| formula | case | functional | remark | change in tellurium 3d binding energy from its perfect-crystal value [eV] | final-state term of the Te 3d CLS (referenced to the defect-free bulk) [eV] |
|---|---|---|---|---|---|
| cubic CdTe | Na_Cd-V_Cd complex, charge -1, atom: Te with 1 Te at 2.79 Å, 2 Cd at 2.91 Å and 1 Na at 3.08 Å, 2.4 Å from the defect | r²SCAN ΔSCF | such values missed their lab check, which had only other elements; less sure, as charge may have moved towards the hole | 0.32 | 0.00 |